First-principles data

crystal; symmetry; theory; average volume per atom [Å³/atom]
RbNbS₂; P6̄m2; DFT (LDA); 20